Computed values

crystal  symmetry  case  theory  formation energy per atom [eV/atom]  lab value
monoclinic Ti₈Cu₃Te  C2/m  -  HSE06+D3  -0.19  -
trigonal FeCuC  P3̄m1  -  r2SCAN  0.12  -
rhombohedral Ba₃Sr₄Gd₃Lu₃NiTe₁₂  R3  -  r2SCAN  -1.67  -
orthorhombic Ti₂VSiP₅  Pmmn  -  r2SCAN+rVV10  -0.77  -
Sr(OH)2  Aea2  -  r2SCAN  -1.87  Sr(OH)2 (Pnma): formation enthalpy -959.4 kJ/mol (298 K)
trigonal Sr₂La₄Al₅OsO₁₈  P3̄  -  HSE06  -3.10  -
tetragonal La₈Ir₅Cu  I4̄  -  r2SCAN  -0.68  -
rhombohedral Y₃ThH₆  R3̄m  -  r2SCANh  -0.70  -
tetragonal MnRuGa  I4̄m2  -  r2SCAN  0.02  -
tetragonal MgAl₃O  P4/mmm  -  r2SCAN  -0.95  -
triclinic Cs₃PrN₂  P1̄  -  r2SCAN  -0.46  -
monoclinic Ho₂Mn₂Fe₂Si₂CN  C2/m  -  r2SCAN  -0.69  -
cubic TiFeOs₂  Fm3̄m  -  r2SCAN  -0.25  -
Sr4HfZrO8  Cmmm  -  r2SCAN  -3.41  -
orthorhombic Ca₃LaMnBi₅  Amm2  -  r2SCAN  -0.78  -
trigonal Ga₂V₃S₆  P3̄  ISPIN = 1  r2SCAN+rVV10  -0.72  -